DFT results

Crystal & Case & Functional & Remark & Result \\
\hline
CH3-functionalized a-SiO2 with 4.1 Si-CH3 sites per nm² & F atom (in C5H2F6O2; bonded to C; one of 6 alike) of reacted hexafluoroacetylacetone (enol) (turned into C6H5F6O2 (with CH3 from the slab, on Si)), coverage 0.69 × 10¹⁴ cm⁻² & PBEsol ΔSCF on r²SCAN+rVV10 geometries & not checked against measurements; one small patch, and a learned potential made the glass; other products may be lower & F 1s binding energy shift with respect to F bonded to C in Hhfac vapor, average of 6 like atoms -1.39 eV \\
indium zinc oxide (amorphous, 1 In per 3 Zn) & O atom (bonded to 1 In and 3 Zn; 3.17 Å from the defect) at an O vacancy with one H 2.4 Å away (charge -1; as H on metal; the missing O was bonded to 1 In and 3 Zn; the metals nearest to the vacant site are In at 1.7 Å, Zn at 1.8 Å, Zn at 2.0 Å, Zn at 2.3 Å and In at 3.3 Å) & HSE06 on r²SCAN geometries & such values missed their lab check; a learned potential made the glass; it may ionize in a larger cell; metals trap two of the electrons, and in HSE06 such forms are almost never as stable as charge +1 & oxygen-17 quadrupolar coupling C_Q -2.58 MHz \\